With DFT (PBEsol), we obtain for Mg6SnAl in P4/mmm (+1% biaxial strain in the (100) plane) a V/N of 21.6 Å³/atom. Calculations on Pt5SbSc in P4/mmm with DFT (PBEsol) yield a V/N of 17.0 Å³/atom. With r2SCAN+D3(BJ), we obtain for C2H8CdI2N4O2 in P21/c a V/N of 13.5 Å³/atom. Calculations on AsPZn in P3m1 with MACE-MPA-0 (machine-learned potential) yield a V/N of 18.0 Å³/atom.